DFT results

[a learned potential, harmonic, on a structure that the potential relaxed and DFT didn't] Ti15BaC12O6 (P-31m), element: Ba: lowest zone-center optical phonon frequency (MLIP, imaginary shown as negative) = 66 cm⁻¹, highest Γ-point phonon frequency without LO-TO splitting (machine-learning potential) = 756 cm⁻¹, lowest vibrational wavenumber among modes that double the unit cell (machine-learned force field, negative when imaginary) = 26 cm⁻¹, frequency of the most unstable phonon mode with a machine-learned interatomic potential (negative, or 0 if all modes are stable) = 0 cm⁻¹, phonon ω_max (MLIP) = 756 cm⁻¹, average phonon frequency from a machine-learning interatomic potential = 432 cm⁻¹
[a learned potential, harmonic, on a structure that the potential relaxed and DFT didn't] Cu7PbCa8F32 (Cmmm), element: Pb: lowest zone-center optical phonon frequency (MLIP, imaginary shown as negative) = 35 cm⁻¹, highest Γ-point phonon frequency without LO-TO splitting (machine-learning potential) = 532 cm⁻¹, lowest vibrational wavenumber among modes that double the unit cell (machine-learned force field, negative when imaginary) = 26 cm⁻¹, frequency of the most unstable phonon mode with a machine-learned interatomic potential (negative, or 0 if all modes are stable) = 0 cm⁻¹, phonon ω_max (MLIP) = 557 cm⁻¹, average phonon frequency from a machine-learning interatomic potential = 264 cm⁻¹